PBEsol+D3(BJ) predicts that BiSbSeTe2 (R3m, rhombohedral) has a GH of 32.68 GPa, a Hill-averaged Young's modulus of 82.03 GPa, an elastic constant C11 of 99.09 GPa, an elastic constant C12 of 24.64 GPa, an elastic constant C13 of 43.76 GPa and an elastic constant C33 of 80.05 GPa. SCAN predicts that tribarium silicate (I4/mcm, tetragonal) (remark: doubtful: it includes the strain energy of another functional's geometry) has a formation energy of -3.23 eV per atom. r2SCAN gives a neutral O vacancy in spinel CoCr2O4 (Fd-3m) (28-atom cell, from the pure elements) an E_form of 5.62 eV. HSE06@PBE gives Sn3SiS8 (C2/m) a calculated Eg (direct) of 1.996 eV.